rVV10 predicts that S4 Sn1 V1 (No. 13) (remark: without LO-TO splitting) has a top zone-centre optical mode of 354 cm⁻¹.

SevenNet-0 (machine-learned potential) predicts that Zr3ZnO (Cmcm) (remark: without LO-TO splitting) has a top zone-centre optical mode of 402 cm⁻¹.

PBEsol predicts that Bi4 Cd1 Ga4 S1 (No. 160) (remark: without LO-TO splitting) has a top zone-centre optical mode of 302 cm⁻¹.

PET-MAD-S 1.6 (machine-learned potential) predicts that Mo1 Pt1 Ti1 V1 (No. 216) (remark: without LO-TO splitting) has a top zone-centre optical mode of 255 cm⁻¹.

PBEsol gives Ni4 Pd3 Pt1 (No. 139) (remark: without LO-TO splitting) a top zone-centre optical mode of 256 cm⁻¹.

PET-OMat-S (machine-learned potential) gives Mo2 Nb3 Ru1 (No. 65) (remark: without LO-TO splitting) a top zone-centre optical mode of 262 cm⁻¹.

PBEsol predicts that Cd1 O6 Sn1 W1 (No. 102) (remark: without LO-TO splitting) has a top zone-centre optical mode of 854 cm⁻¹.

MACE-MPA-0 (machine-learned potential) gives ordered GeHf0.5Ti0.5O3 (No. 160) (remark: without LO-TO splitting) a top zone-centre optical mode of 725 cm⁻¹.